A Sn substitutional on Al in AlCu3Ni4 (space group Pmm2, orthorhombic) (1 in 4) was studied in HSE06, where its density of states within about 0.4 eV of the Fermi level equals 0.477 states/eV per atom.